DFT results

Within GGA-PBEsol, Li2NbO6Ta (R3) is found to have an elastic-constant Debye temperature T_D of 536.4 K.
Within MEAM (force field), D03 CoFe3 (Fm-3m) is found to have an elastic-constant Debye temperature T_D of 462.4 K.